Computed values

compound & system & functional & remark & result \\
\hline
hydroxylated α-cristobalite SiO₂(101) (single silanols, 4.9 OH/nm²) & O atom (in Cl3H3HfO4Ta; bonded to Ta and Hf; accepting an H bond from O) of the adsorbed product of the step Ta-O-H* + HfCl4 → Ta-O-HfCl3* + HCl (earlier: TaCl5 binds at O-H and loses Cl as HCl, then H2O replaces the grafted group's Cl with OH, releasing HCl (four times)), θ = 0.61 nm⁻² & PBEsol ΔSCF on r2SCAN+rVV10 geometries & its lab check passed, but had no case like this; the product may have lower forms & O 1s binding energy (referenced to the vacuum level of the adsorbate-free surface, calibrated to one measured line) 536.51 eV; O 1s BE shift from the substrate signal -1.43 eV \\
bare monoclinic HfO2(-111) & surface O atom (bonded to 3 Hf, and to Hf of the adsorbate; 0.4 Å below the adsorbate-free surface's top heavy atom) beside intact adsorbed HfCp(NMe2)3, coverage 0.76 per nm² & r2SCAN ΔSCF on r2SCAN+rVV10 geometries & its lab check passed, but had no case like this & O 1s binding energy (referenced to the vacuum level of the adsorbate-free surface, calibrated to one measured line) 535.18 eV; O 1s BE shift from the substrate signal -0.30 eV; initial-state O 1s chemical shift referenced to the substrate signal -0.15 eV; final-state relaxation term in BE(O 1s) − BE(substrate O 1s) -0.15 eV \\